Relaxed structures from a DFT study of these cases:
- tetrakis(dimethylamido)zirconium adsorbed on a full inhibitor layer of butanethiol (bound by BuSH + OH* → C4H9S* + H2O; 3.0 per nm²) on hydroxylated monoclinic ZrO2(-111), with 4.5 bridging OH per nm²
- the reaction O-H* + Zr(NMe2)4 → O-Zr(NMe2)3* + HNMe2 (Zr(NMe2)4 = tetrakis(dimethylamido)zirconium) at a full inhibitor layer of butanethiol (bound by BuSH + OH* → C4H9S* + H2O; 3.0 per nm²) on hydroxylated monoclinic ZrO2(-111), with 4.5 bridging OH per nm²
- the reaction [C4H9S]* + Zr(NMe2)4 → NMe2* + [C4H9S]Zr(NMe2)3 (Zr(NMe2)4 = tetrakis(dimethylamido)zirconium) at a full inhibitor layer of butanethiol (bound by BuSH + OH* → C4H9S* + H2O; 3.0 per nm²) on hydroxylated monoclinic ZrO2(-111), with 4.5 bridging OH per nm²
- tetrakis(dimethylamido)zirconium adsorbed on a full inhibitor layer of butanethiol (bound by BuSH + OH* → C4H9S* + H2O; 3.0 per nm²), less one molecule per cell, on hydroxylated monoclinic ZrO2(-111), with 4.5 bridging OH per nm²
- the reaction O-H* + Zr(NMe2)4 → O-Zr(NMe2)3* + HNMe2 (Zr(NMe2)4 = tetrakis(dimethylamido)zirconium) at a full inhibitor layer of butanethiol (bound by BuSH + OH* → C4H9S* + H2O; 3.0 per nm²), less one molecule per cell, on hydroxylated monoclinic ZrO2(-111), with 4.5 bridging OH per nm²
- the reaction Zr(NMe2)4 → Zr(NMe2)3* + NMe2* (Zr(NMe2)4 = tetrakis(dimethylamido)zirconium) at a full inhibitor layer of butanethiol (bound by BuSH + OH* → C4H9S* + H2O; 3.0 per nm²), less one molecule per cell, on hydroxylated monoclinic ZrO2(-111), with 4.5 bridging OH per nm²
- the reaction Zr(NMe2)4 → Zr(NMe2)4* (between the inhibitors; Zr(NMe2)4 = tetrakis(dimethylamido)zirconium) at a full inhibitor layer of butanethiol (bound by BuSH + OH* → C4H9S* + H2O; 3.0 per nm²), less one molecule per cell, on hydroxylated monoclinic ZrO2(-111), with 4.5 bridging OH per nm²
- the reaction [C4H9S]* + Zr(NMe2)4 → NMe2* + [C4H9S]Zr(NMe2)3 (Zr(NMe2)4 = tetrakis(dimethylamido)zirconium) at a full inhibitor layer of butanethiol (bound by BuSH + OH* → C4H9S* + H2O; 3.0 per nm²), less one molecule per cell, on hydroxylated monoclinic ZrO2(-111), with 4.5 bridging OH per nm²

They can include metastable forms and reference structures, such as a clean host or a free molecule. Learned potentials proposed many of the starting structures, and made any amorphous part.

A slab (C12H36O75S3Zr36), relaxed in r2SCAN+rVV10 with the first 45 atoms held:
162
Lattice="11.9703 0 0 -4.9808 11.1149 0 0 0 27.5" pbc="T T F"
H 0.136 2.003 6.001
H 6.455 5.707 6.001
H 0.808 9.414 6
H 7.439 2.711 6.131
H 1.79 6.416 6.131
H -3.862 10.115 6.135
O -0.314 2.757 6.399
O 6.005 6.461 6.4
O 0.357 10.167 6.4
O 7.946 3.331 6.665
O 2.297 7.037 6.664
O -3.355 10.739 6.665
O 10.665 0.424 7.316
O 5.014 4.129 7.315
O -0.636 7.834 7.316
O 4.149 0.677 7.63
O 8.146 0.699 7.563
Zr 9.684 2.355 7.648
O -1.501 4.382 7.631
O 2.496 4.404 7.561
Zr 4.033 6.059 7.648
O -3.155 8.109 7.562
O 4.819 8.087 7.63
Zr -1.617 9.764 7.647
Zr 3.741 2.632 8.046
Zr -1.91 6.337 8.046
Zr 4.411 10.042 8.046
Zr 6.226 0.108 8.101
Zr 0.575 3.813 8.1
Zr 6.894 7.518 8.101
O 1.751 2.014 8.175
O 8.07 5.719 8.178
O 2.42 9.424 8.178
Zr 0.501 0.4 8.405
Zr 6.821 4.106 8.405
Zr 1.17 7.811 8.405
O 5.89 2.14 8.743
O 0.24 5.845 8.743
O 6.559 9.55 8.743
O -0.659 2.231 9.026
O 5.661 5.936 9.027
O 0.01 9.641 9.027
O 8.57 3.07 9.241
O 2.919 6.775 9.241
O -2.731 10.48 9.241
O 3.799 3.014 9.993
O -1.857 6.722 9.979
O 4.469 10.419 9.989
O 6.682 0.193 10.323
O 1.031 3.883 10.307
O 7.351 7.602 10.31
O 0.249 0.319 10.545
O 6.563 4.017 10.539
O 0.909 7.726 10.543
Zr -0.089 5.729 10.84
Zr 6.227 9.439 10.843
Zr 5.552 2.038 10.86
O 4.247 0.47 11.037
O -1.405 4.165 11.029
O 4.915 7.873 11.029
Zr 6.044 6.034 11.143
Zr -0.272 2.335 11.172
Zr 0.397 9.744 11.175
Zr 8.625 3.548 11.261
Zr 2.962 7.252 11.269
Zr -2.678 10.971 11.266
O 9.741 1.725 11.421
O 4.1 5.435 11.428
O -1.559 9.146 11.427
Zr 8.425 0.152 11.583
Zr 2.778 3.864 11.589
Zr -2.875 7.569 11.571
O 1.796 1.875 11.899
O 8.101 5.565 11.883
O 2.463 9.268 11.886
O 7.304 1.998 12.104
O 1.649 5.685 12.062
O -3.997 9.414 12.098
O -1.132 6.595 12.416
O 5.231 10.31 12.444
O 4.559 2.929 12.467
O -0.202 2.816 13.183
O 6.116 6.548 13.161
O 0.472 10.245 13.186
O 8.967 3.653 13.446
O 3.311 7.34 13.45
O -2.332 11.089 13.451
O 8.099 0.032 13.674
O 2.471 3.775 13.704
O -3.219 7.456 13.67
Zr 7.857 5.475 14.036
Zr 2.197 9.168 14.047
Zr 1.523 1.794 14.057
O 0.906 7.573 14.196
Zr 7.743 2.054 14.303
O 6.581 3.904 14.322
Zr 2.065 5.766 14.35
Zr -3.533 9.484 14.299
O 0.28 0.18 14.365
Zr 4.581 3.32 14.428
Zr -1.079 6.985 14.355
Zr 5.258 10.677 14.385
O 5.801 1.505 14.726
O 0.107 5.175 14.69
Zr 5.055 7.281 14.695
O -1.48 8.965 14.725
O 9.813 1.53 14.768
Zr -1.314 3.601 14.766
O 6.507 8.896 14.783
Zr -0.617 11.019 14.76
O 4.16 5.339 14.908
O 3.329 1.785 15.125
O -2.355 5.495 15.131
O 4.013 9.142 15.109
O 0.371 2.629 15.748
O 6.735 6.356 15.739
O 1.106 10.034 15.687
H 7.253 7.016 16.215
H 0.09 1.939 16.359
H 1.314 9.862 16.61
S 8.747 2.86 16.666
H 0.335 7.77 16.695
S -2.493 10.231 16.679
H 5.701 2.699 16.797
S 2.371 6.442 16.787
H 6.618 11.033 16.922
H 5.317 4.424 17.036
H 7.743 4.999 17.184
H 1.706 1.303 17.352
H 0.08 6.147 17.379
C 0.739 7.02 17.391
C 5.476 3.468 17.55
C 1.583 0.291 17.745
H 3.349 3.022 17.654
C 7.96 4.1 17.758
C -4.86 11.013 17.907
H 9.341 0.226 18.171
H 7.059 9.968 18.231
C 4.218 3.075 18.314
H 2.373 8.991 18.265
H 0.748 9.709 18.359
H -0.698 1.805 18.51
C 6.698 3.604 18.455
H 8.722 4.347 18.501
H 2.077 0.272 18.72
H 4.339 2.098 18.791
C 0.808 7.614 18.794
C 1.439 9.001 18.84
C 11.314 0.775 18.883
H 6.898 2.645 18.948
C 9.9 0.258 19.11
H 3.993 3.808 19.092
H -0.207 7.671 19.203
H 6.456 4.319 19.251
H 1.373 6.932 19.438
H 4.934 10.366 19.534
H -0.115 0.814 19.834
H 9.345 0.905 19.792
C 1.717 9.487 20.255
H 2.133 10.496 20.257
H 2.43 8.829 20.757
H 0.801 9.5 20.851

A slab (C20H60N4O75S3Zr37), relaxed in r2SCAN+rVV10 with the first 45 atoms held:
199
Lattice="11.9703 0 0 -4.9808 11.1149 0 0 0 30" pbc="T T F"
H 0.136 2.003 6.001
H 6.455 5.707 6.001
H 0.808 9.414 6
H 7.439 2.711 6.131
H 1.79 6.416 6.131
H -3.862 10.115 6.135
O -0.314 2.757 6.399
O 6.005 6.461 6.4
O 0.357 10.167 6.4
O 7.946 3.331 6.665
O 2.297 7.037 6.664
O -3.355 10.739 6.665
O 10.665 0.424 7.316
O 5.014 4.129 7.315
O -0.636 7.834 7.316
O 4.149 0.677 7.63
O 8.146 0.699 7.563
Zr 9.684 2.355 7.648
O -1.501 4.382 7.631
O 2.496 4.404 7.561
Zr 4.033 6.059 7.648
O -3.155 8.109 7.562
O 4.819 8.087 7.63
Zr -1.617 9.764 7.648
Zr 3.741 2.632 8.046
Zr -1.91 6.337 8.046
Zr 4.411 10.042 8.046
Zr 6.226 0.108 8.101
Zr 0.575 3.813 8.1
Zr 6.894 7.518 8.101
O 1.751 2.014 8.175
O 8.07 5.719 8.178
O 2.42 9.424 8.178
Zr 0.501 0.4 8.405
Zr 6.821 4.106 8.405
Zr 1.17 7.811 8.405
O 5.89 2.14 8.743
O 0.24 5.845 8.743
O 6.559 9.55 8.743
O -0.659 2.231 9.026
O 5.661 5.936 9.027
O 0.01 9.641 9.027
O 8.57 3.07 9.241
O 2.919 6.775 9.241
O -2.731 10.48 9.241
O 3.796 3.029 9.989
O -1.853 6.716 9.983
O 4.471 10.409 9.992
O 6.678 0.189 10.317
O 1.034 3.893 10.327
O 7.353 7.603 10.32
O 0.25 0.315 10.541
O 6.563 4.023 10.546
O 0.921 7.725 10.546
Zr 5.527 2.05 10.892
Zr -0.098 5.741 10.866
Zr 6.231 9.44 10.852
O 4.232 0.465 11.011
Zr -0.261 2.334 11.132
O -1.403 4.166 11.06
O 4.924 7.88 11.059
Zr 8.618 3.53 11.241
Zr 6.054 6.043 11.174
Zr 0.399 9.745 11.152
Zr 2.978 7.257 11.269
Zr -2.676 10.962 11.254
O 9.735 1.722 11.38
O 4.109 5.446 11.435
O -1.56 9.153 11.414
Zr 8.423 0.164 11.566
Zr 2.825 3.848 11.61
Zr -2.848 7.567 11.59
O 1.794 1.873 11.897
O 8.128 5.559 11.86
O 2.477 9.281 11.874
O 7.291 1.987 12.095
O 1.685 5.695 12.09
O -4.005 9.4 12.108
O -1.116 6.639 12.423
O 4.528 2.898 12.484
O 5.241 10.348 12.464
O 0.474 10.291 13.143
O -0.264 2.682 13.158
O 6.116 6.491 13.213
O 8.925 3.58 13.433
O -2.375 11.046 13.432
O 3.329 7.366 13.485
O 8.106 0.067 13.674
O 2.48 3.786 13.739
O -3.22 7.437 13.706
Zr 1.512 1.755 14.023
Zr 7.866 5.429 13.961
Zr 2.184 9.21 14.001
O 0.926 7.615 14.086
Zr 7.661 2.053 14.312
O 6.508 3.914 14.26
O 0.102 5.066 14.333
Zr 2.003 5.791 14.262
Zr -3.552 9.459 14.302
O 0.255 0.176 14.436
Zr -1.066 6.971 14.441
Zr 5.233 10.716 14.409
Zr 4.515 3.352 14.596
O 5.757 1.48 14.709
Zr -1.295 3.564 14.661
O -1.473 8.966 14.749
Zr -0.641 11.009 14.718
Zr 5.041 7.326 14.799
O 6.483 8.888 14.783
O 9.718 1.563 14.994
O -2.32 5.399 15.025
O 3.271 1.724 15.074
O 3.997 5.442 15.091
O 3.976 9.186 15.116
O 0.373 2.679 15.717
O 1.041 10.005 15.707
O 6.882 6.199 15.759
H 7.425 6.871 16.193
H 0.748 9.294 16.291
H 0.172 1.998 16.367
S 7.926 3.28 16.704
H 2.553 3.505 16.702
S 0.342 6.281 16.723
S -2.611 10.209 16.677
N 4.702 3.384 16.905
H 9.105 5.699 17.118
H 0.331 0.207 17.248
H 5.899 1.663 17.154
N 4.985 7.275 17.183
H 4.16 1.371 17.305
H 2.909 6.813 17.269
H 3.302 8.54 17.314
H 9.008 1.292 17.424
C 3.371 3.826 17.364
H 3.296 4.916 17.417
H 6.845 8.325 17.433
H 5.396 9.344 17.405
H 1.74 1.274 17.476
C 4.968 2.083 17.524
C 1.352 0.264 17.643
Zr 5.948 5.203 17.653
C 3.624 7.545 17.651
H 1.233 8.306 17.733
C 5.799 8.374 17.737
H -0.537 8.261 17.762
H -2.762 7.279 17.937
C 0.369 7.665 17.925
C 8.551 2.124 17.968
C 8.967 6.207 18.068
H 10.434 3.081 18.346
H 3.155 3.436 18.363
H 7.69 1.727 18.509
H 5.022 2.169 18.617
N 7.628 6.037 18.595
H 3.566 7.547 18.747
H -2.244 5.806 18.755
H 5.77 8.369 18.834
C 9.56 2.748 18.919
C -3.632 11.058 19.133
H 1.021 10.03 19.242
H -3.921 10.01 19.274
H -1.513 10.754 19.326
H 9.132 3.653 19.365
C 0.418 7.213 19.378
N 5.137 4.834 19.515
H -0.325 6.426 19.532
H 0.573 0.55 19.615
H 10.3 0.832 19.567
H 1.394 6.761 19.584
H 2.939 1.266 19.701
H 6.86 3.62 19.678
H 3.267 5.758 19.694
C 2.678 0.209 19.826
C 7.601 6.628 19.919
H 7.929 7.679 19.879
C 9.982 1.778 20.022
H -0.871 8.717 20.198
C 1.122 9.533 20.21
C 6.003 3.951 20.276
C 3.991 5.214 20.297
H 2.16 9.2 20.303
H 6.601 6.605 20.352
C 0.154 8.362 20.351
H 10.86 2.184 20.533
H 8.01 1.039 20.598
H 5.465 3.049 20.604
H 8.295 6.116 20.606
H 3.477 4.33 20.707
C 8.888 1.504 21.05
H 0.945 10.284 20.983
H 6.408 4.439 21.174
H 4.267 5.846 21.157
C -2.352 10.976 21.307
H 0.195 7.976 21.375
H 8.564 2.434 21.525
H -2.603 9.923 21.454
H 3.586 0.045 21.797
H 1.869 0.454 21.822
H 9.244 0.834 21.834

A slab (C12H36O75S3Zr36), relaxed in r2SCAN+rVV10 with the first 45 atoms held:
162
Lattice="11.9703 0 0 -4.9808 11.1149 0 0 0 27.5" pbc="T T F"
H 0.136 2.003 6.001
H 6.455 5.707 6.001
H 0.808 9.414 6
H 7.439 2.711 6.131
H 1.79 6.416 6.131
H -3.862 10.115 6.135
O -0.314 2.757 6.399
O 6.005 6.461 6.4
O 0.357 10.167 6.4
O 7.946 3.331 6.665
O 2.297 7.037 6.664
O -3.355 10.739 6.665
O 10.665 0.424 7.316
O 5.014 4.129 7.315
O -0.636 7.834 7.316
O 4.149 0.677 7.63
O 8.146 0.699 7.563
Zr 9.684 2.355 7.648
O -1.501 4.382 7.631
O 2.496 4.404 7.561
Zr 4.033 6.059 7.648
O -3.155 8.109 7.562
O 4.819 8.087 7.63
Zr -1.617 9.764 7.647
Zr 3.741 2.632 8.046
Zr -1.91 6.337 8.046
Zr 4.411 10.042 8.046
Zr 6.226 0.108 8.101
Zr 0.575 3.813 8.1
Zr 6.894 7.518 8.101
O 1.751 2.014 8.175
O 8.07 5.719 8.178
O 2.42 9.424 8.178
Zr 0.501 0.4 8.405
Zr 6.821 4.106 8.405
Zr 1.17 7.811 8.405
O 5.89 2.14 8.743
O 0.24 5.845 8.743
O 6.559 9.55 8.743
O -0.659 2.231 9.026
O 5.661 5.936 9.027
O 0.01 9.641 9.027
O 8.57 3.07 9.241
O 2.919 6.775 9.241
O -2.731 10.48 9.241
O 3.801 3.015 9.99
O -1.857 6.721 9.979
O 4.465 10.419 9.991
O 6.685 0.191 10.324
O 1.028 3.883 10.307
O 7.349 7.599 10.307
O 0.247 0.318 10.546
O 6.564 4.016 10.539
O 0.912 7.73 10.542
Zr -0.091 5.732 10.842
Zr 6.224 9.44 10.848
Zr 5.557 2.032 10.854
O 4.248 0.47 11.034
O -1.404 4.165 11.04
O 4.914 7.873 11.032
Zr 6.048 6.033 11.137
Zr -0.273 2.331 11.17
Zr 0.397 9.746 11.179
Zr 8.624 3.547 11.264
Zr 2.961 7.254 11.271
Zr -2.678 10.967 11.266
O 9.737 1.725 11.417
O 4.101 5.437 11.432
O -1.554 9.145 11.426
Zr 8.426 0.151 11.592
Zr 2.774 3.867 11.579
Zr -2.874 7.57 11.57
O 1.801 1.874 11.894
O 8.105 5.566 11.882
O 2.458 9.267 11.901
O 7.298 1.996 12.114
O 1.647 5.69 12.059
O -3.993 9.408 12.085
O -1.121 6.612 12.417
O 5.216 10.309 12.448
O 4.566 2.932 12.456
O 6.129 6.545 13.149
O -0.214 2.785 13.183
O 0.471 10.262 13.194
O 8.95 3.654 13.448
O -2.323 11.077 13.449
O 3.311 7.331 13.462
O 8.098 0.036 13.692
O 2.474 3.781 13.688
O -3.209 7.452 13.672
Zr 1.518 1.776 14.047
Zr 7.866 5.482 14.04
Zr 2.193 9.176 14.061
O 0.916 7.579 14.238
O 0.27 0.176 14.306
Zr 7.738 2.057 14.321
Zr 2.069 5.763 14.348
Zr -3.539 9.475 14.309
Zr 4.573 3.317 14.404
O 6.58 3.907 14.384
Zr -1.079 6.985 14.363
Zr 5.254 10.676 14.399
O 0.103 5.174 14.658
Zr 5.074 7.288 14.675
O 6.488 8.886 14.704
O -1.474 8.97 14.748
O 5.789 1.525 14.764
O 9.822 1.539 14.764
Zr -1.306 3.587 14.763
Zr -0.628 11.018 14.769
O 4.15 5.332 14.957
O 3.319 1.8 15.123
O -2.34 5.476 15.125
O 4.001 9.13 15.13
O 0.43 2.662 15.742
O 6.715 6.358 15.727
O 1.098 10.047 15.705
H 0.952 3.278 16.274
H 6.475 5.644 16.327
H 1.205 9.733 16.609
H 11.384 0.283 16.701
S 8.756 2.868 16.657
H 0.166 7.538 16.673
S -2.605 10.245 16.66
S 2.203 6.232 16.855
H -0.124 5.918 17.345
H 1.448 1.235 17.443
H 8.271 5.11 17.371
C 0.539 6.785 17.386
H 6.752 9.82 17.438
H 6.831 4.061 17.464
C 6.819 10.903 17.59
C 1.3 0.187 17.701
C 7.907 4.127 17.673
H 4.033 11.108 17.823
H 2.047 8.843 18.282
H 0.379 9.47 18.281
H 4.606 9.611 18.572
H 1.649 0.038 18.726
C 4.564 10.698 18.688
C 10.947 0.17 18.794
C 0.535 7.4 18.783
C 1.087 8.82 18.814
H 10.891 1.261 18.879
H 7.736 1.789 19.04
C 8.151 3.889 19.159
H -0.494 7.41 19.161
H 9.232 3.831 19.332
H 1.116 6.759 19.454
H 6.389 2.752 19.62
H 3.969 10.918 19.575
C 7.477 2.63 19.69
H 7.791 4.761 19.718
H 6.451 10.918 19.706
C 1.278 9.362 20.224
H 1.623 10.397 20.207
H 2.015 8.771 20.771
H 0.34 9.331 20.784
C 7.877 2.316 21.124
H 8.952 2.134 21.193
H 7.365 1.428 21.502
H 7.64 3.147 21.792

A slab (C20H60N4O75S3Zr37), relaxed in r2SCAN+rVV10 with the first 45 atoms held:
199
Lattice="11.9703 0 0 -4.9808 11.1149 0 0 0 30" pbc="T T F"
H 0.136 2.003 6.001
H 6.455 5.707 6.001
H 0.808 9.414 6
H 7.439 2.711 6.131
H 1.79 6.416 6.131
H -3.862 10.115 6.135
O -0.314 2.757 6.399
O 6.005 6.461 6.4
O 0.357 10.167 6.4
O 7.946 3.331 6.665
O 2.297 7.037 6.664
O -3.355 10.739 6.665
O 10.665 0.424 7.316
O 5.014 4.129 7.315
O -0.636 7.834 7.316
O 4.149 0.677 7.63
O 8.146 0.699 7.563
Zr 9.684 2.355 7.648
O -1.501 4.382 7.631
O 2.496 4.404 7.561
Zr 4.033 6.059 7.648
O -3.155 8.109 7.562
O 4.819 8.087 7.63
Zr -1.617 9.764 7.648
Zr 3.741 2.632 8.046
Zr -1.91 6.337 8.046
Zr 4.411 10.042 8.046
Zr 6.226 0.108 8.101
Zr 0.575 3.813 8.1
Zr 6.894 7.518 8.101
O 1.751 2.014 8.175
O 8.07 5.719 8.178
O 2.42 9.424 8.178
Zr 0.501 0.4 8.405
Zr 6.821 4.106 8.405
Zr 1.17 7.811 8.405
O 5.89 2.14 8.743
O 0.24 5.845 8.743
O 6.559 9.55 8.743
O -0.659 2.231 9.026
O 5.661 5.936 9.027
O 0.01 9.641 9.027
O 8.57 3.07 9.241
O 2.919 6.775 9.241
O -2.731 10.48 9.241
O 3.803 3.015 9.992
O -1.848 6.741 9.974
O 4.463 10.427 9.985
O 6.685 0.181 10.327
O 1.032 3.891 10.31
O 7.341 7.599 10.293
O 0.245 0.327 10.54
O 6.562 4.015 10.541
O 0.923 7.724 10.543
Zr -0.092 5.737 10.849
Zr 6.221 9.444 10.844
Zr 5.544 2.032 10.867
O 4.245 0.462 11.021
O -1.409 4.175 11.015
O 4.91 7.874 11.044
Zr 6.062 6.028 11.127
Zr -0.278 2.339 11.162
Zr 0.403 9.725 11.153
Zr 8.62 3.579 11.274
Zr 2.977 7.23 11.284
Zr -2.683 10.968 11.263
O 9.732 1.741 11.427
O 4.106 5.425 11.43
O -1.543 9.147 11.449
Zr 8.429 0.161 11.581
Zr 2.781 3.861 11.587
Zr -2.888 7.568 11.564
O 1.793 1.881 11.896
O 8.099 5.595 11.876
O 2.495 9.234 11.923
O 7.3 2.005 12.11
O 1.648 5.683 12.091
O -4.001 9.412 12.055
O -1.147 6.594 12.414
O 5.216 10.344 12.431
O 4.539 2.894 12.48
O 6.098 6.539 13.126
O 0.514 10.307 13.141
O -0.214 2.83 13.167
O 8.948 3.676 13.446
O -2.34 11.076 13.447
O 3.367 7.228 13.57
O 8.096 0.056 13.682
O 2.52 3.819 13.701
O -3.191 7.517 13.676
Zr 1.497 1.799 14.046
O 0.887 7.627 14.05
Zr 7.791 5.536 14.124
Zr 2.239 9.152 14.061
O 0.259 0.207 14.303
Zr 7.752 2.104 14.27
O 6.525 3.889 14.296
Zr -1.098 7.059 14.344
Zr -3.535 9.511 14.331
Zr 2.032 5.771 14.376
Zr 5.231 10.744 14.376
Zr 4.553 3.278 14.469
O 6.462 8.946 14.612
O 5.816 1.508 14.736
O 0.116 5.26 14.712
Zr 5.234 7.363 14.717
Zr -0.56 11.017 14.651
O 9.775 1.588 14.797
Zr -1.303 3.647 14.758
O -1.461 9.076 14.815
O 3.323 1.737 15.122
O -2.315 5.538 15.08
O 4.013 9.199 15.127
O 3.852 5.083 15.568
O 6.666 6.309 15.606
O 0.451 2.708 15.657
O 1.084 10.016 15.694
H 1.006 3.129 16.371
H -0.09 8.109 16.42
H 1.573 10.356 16.45
H 5.718 3.171 16.619
S 8.871 3.107 16.678
S 1.951 6.959 16.767
H 5.788 10.022 16.824
H 11.376 0.576 16.903
H -0.366 6.379 16.87
S -3.088 9.811 16.852
H 8.278 5.422 17.039
H 4.445 7.925 17.045
C 0.181 7.298 17.107
H 4.924 1.67 17.201
H 6.231 8.045 17.298
H 8.544 0.553 17.387
H 5.926 5.884 17.417
C 5.446 2.591 17.511
C 6.224 10.779 17.488
C 8.284 4.531 17.665
C 5.279 7.73 17.732
H 1.061 1.553 17.77
H 2.807 1.727 17.847
H -0.406 3.511 17.825
H 6.416 2.282 17.929
Zr 3.349 4.903 17.872
H 3.528 9.955 17.856
N 1.718 3.534 17.955
H 7.255 4.307 17.95
C -4.431 10.231 18.027
N 5.332 6.321 18.131
H -0.109 9.852 18.084
C 1.87 2.118 18.239
C 3.77 10.966 18.199
N 4.682 3.39 18.426
C 0.407 3.96 18.414
H 0.317 5.044 18.369
C -0.179 7.762 18.511
H -1.819 4.995 18.626
H -1.275 7.741 18.567
H 5.071 8.355 18.599
H 7.34 9.312 18.583
C 5.232 11.065 18.623
C 0.29 9.17 18.843
H 1.382 9.22 18.782
H -4.011 10.93 18.751
C 9.12 4.784 18.913
H 8.079 0.103 19.025
H 10.417 0.947 19.026
H 1.825 1.918 19.323
H 0.193 7.047 19.253
H 8.753 5.706 19.377
C 6.02 6.204 19.425
H 6.97 6.748 19.414
H 3.223 7.727 19.35
H 5.417 10.366 19.447
H 9.561 2.777 19.528
H 0.229 3.654 19.455
H 6.205 5.156 19.648
N 2.821 5.696 19.736
H 4.298 1.804 19.784
C 4.751 2.808 19.751
C 9.083 3.667 19.945
H 5.799 2.69 20.072
H 8.038 3.387 20.131
H 5.388 6.618 20.208
C 2.894 7.077 20.159
C -0.184 9.624 20.216
H -1.276 9.653 20.253
H 4.247 3.433 20.486
H 2.119 3.871 20.531
H 1.911 7.443 20.489
H 0.184 10.623 20.457
C 2.224 4.921 20.804
H 3.571 7.214 21.019
H 0.156 8.945 21.002
H -1.188 4.376 21.091
H 1.226 5.304 21.073
C 9.748 4.062 21.255
H 9.224 4.901 21.722
H 2.836 4.97 21.719
H 9.76 3.237 21.97

A slab (C18H53N3O75S3Zr37), relaxed in r2SCAN+rVV10 with the first 45 atoms held:
189
Lattice="11.9703 0 0 -4.9808 11.1149 0 0 0 30" pbc="T T F"
H 0.136 2.003 6.001
H 6.455 5.707 6.001
H 0.808 9.414 6
H 7.439 2.711 6.131
H 1.79 6.416 6.131
H -3.862 10.115 6.135
O -0.314 2.757 6.399
O 6.005 6.461 6.4
O 0.357 10.167 6.4
O 7.946 3.331 6.665
O 2.297 7.037 6.664
O -3.355 10.739 6.665
O 10.665 0.424 7.316
O 5.014 4.129 7.315
O -0.636 7.834 7.316
O 4.149 0.677 7.63
O 8.146 0.699 7.563
Zr 9.684 2.355 7.648
O -1.501 4.382 7.631
O 2.496 4.404 7.561
Zr 4.033 6.059 7.648
O -3.155 8.109 7.562
O 4.819 8.087 7.63
Zr -1.617 9.764 7.648
Zr 3.741 2.632 8.046
Zr -1.91 6.337 8.046
Zr 4.411 10.042 8.046
Zr 6.226 0.108 8.101
Zr 0.575 3.813 8.1
Zr 6.894 7.518 8.101
O 1.751 2.014 8.175
O 8.07 5.719 8.178
O 2.42 9.424 8.178
Zr 0.501 0.4 8.405
Zr 6.821 4.106 8.405
Zr 1.17 7.811 8.405
O 5.89 2.14 8.743
O 0.24 5.845 8.743
O 6.559 9.55 8.743
O -0.659 2.231 9.026
O 5.661 5.936 9.027
O 0.01 9.641 9.027
O 8.57 3.07 9.241
O 2.919 6.775 9.241
O -2.731 10.48 9.241
O 3.803 3.012 9.987
O -1.848 6.743 9.975
O 4.462 10.427 9.987
O 6.689 0.177 10.324
O 1.028 3.892 10.309
O 7.34 7.599 10.295
O 0.244 0.328 10.539
O 6.563 4.013 10.542
O 0.924 7.726 10.542
Zr -0.098 5.738 10.847
Zr 6.221 9.447 10.845
Zr 5.557 2.023 10.853
O 4.247 0.459 11.014
O -1.411 4.174 11.017
O 4.91 7.876 11.044
Zr 6.062 6.027 11.127
Zr -0.282 2.34 11.167
Zr 0.402 9.724 11.157
Zr 8.616 3.576 11.283
Zr 2.978 7.231 11.282
Zr -2.683 10.973 11.263
O 9.732 1.74 11.43
O 4.104 5.423 11.43
O -1.541 9.148 11.454
Zr 8.429 0.161 11.59
Zr 2.774 3.859 11.574
Zr -2.889 7.568 11.565
O 1.785 1.882 11.899
O 8.099 5.594 11.883
O 2.496 9.233 11.932
O -3.996 9.416 12.05
O 7.297 1.999 12.114
O 1.643 5.687 12.083
O -1.148 6.595 12.416
O 5.219 10.349 12.435
O 4.541 2.881 12.451
O 6.098 6.542 13.121
O 0.525 10.326 13.145
O -0.218 2.836 13.179
O -2.336 11.087 13.449
O 8.951 3.671 13.454
O 3.364 7.219 13.575
O 8.103 0.054 13.697
O 2.518 3.82 13.68
O -3.188 7.517 13.675
Zr 1.485 1.815 14.059
Zr 7.786 5.553 14.134
O 0.886 7.623 14.05
Zr 2.248 9.147 14.072
O 0.268 0.214 14.32
Zr 7.765 2.102 14.303
O 6.542 3.897 14.293
Zr 2.006 5.765 14.348
Zr -1.105 7.051 14.348
Zr -3.523 9.518 14.322
Zr 4.595 3.247 14.413
Zr 5.239 10.743 14.383
O 6.472 8.96 14.57
O 0.1 5.255 14.689
Zr 5.242 7.39 14.708
Zr -0.559 11.007 14.656
O 5.814 1.524 14.78
O 9.798 1.587 14.794
Zr -1.319 3.638 14.777
O -1.439 9.076 14.779
O 3.316 1.75 15.114
O -2.329 5.534 15.103
O 4.026 9.191 15.144
O 3.904 4.983 15.528
O 6.656 6.371 15.605
O 0.432 2.719 15.69
O 1.093 10.008 15.689
H 0.953 3.135 16.437
H -0.029 8.071 16.413
H 1.547 10.291 16.489
S 8.795 3.041 16.676
S 1.997 6.866 16.77
S -3.016 9.758 16.829
H 11.354 0.333 16.919
H 7.767 5.217 16.914
H -0.348 6.364 16.913
H 5.858 9.738 16.88
H 4.344 1.502 17.024
C 0.237 7.269 17.112
H 8.634 0.451 17.471
C 6.261 10.533 17.52
C 8.034 4.421 17.603
Zr 3.536 4.624 17.589
H 5.968 1.449 17.747
H 2.354 1.538 17.661
H 5.841 6.447 17.773
H 3.566 9.815 17.768
C 4.913 1.711 17.928
N 1.751 3.549 17.967
H 7.102 4.031 18.012
C -4.354 10.075 18.036
H -0.033 9.876 18.112
H 0.709 1.751 18.24
H -0.327 3.844 18.247
H -2.127 5.38 18.249
H 4.879 7.875 18.237
C 3.825 10.781 18.213
C 1.734 2.134 18.328
N 4.788 3.107 18.314
H 0.681 5.276 18.52
C -0.054 7.782 18.518
C 0.638 4.198 18.643
C 5.235 6.886 18.575
H -1.144 7.784 18.637
H 7.482 9.13 18.573
H 1.543 9.212 18.552
H 4.537 1.047 18.72
C 8.918 4.996 18.698
C 5.279 10.782 18.667
C 0.475 9.181 18.789
H -3.966 10.793 18.761
N 4.135 6.022 18.937
H 3.147 10.971 19.05
H 8.398 5.876 19.1
H 10.502 0.62 19.151
H 0.346 7.09 19.267
H 2.064 1.968 19.364
H 5.908 7.058 19.43
H 5.421 10.005 19.427
H 9.851 3.218 19.472
H 6.425 2.753 19.608
C 5.435 3.231 19.619
H 0.639 3.978 19.721
H 2.891 7.536 19.715
C 9.254 4.055 19.846
H 5.548 4.273 19.912
C 3.321 6.561 19.996
H 8.33 3.618 20.237
H 2.492 5.886 20.234
C 0.252 9.616 20.229
H 4.847 2.713 20.392
H 0.64 10.621 20.409
H -0.814 9.621 20.473
H -1.091 5.284 20.596
H 3.905 6.703 20.916
H 0.749 8.936 20.926
C -1.98 4.772 20.971
H 9.351 5.532 21.43
H -1.664 4.083 21.756
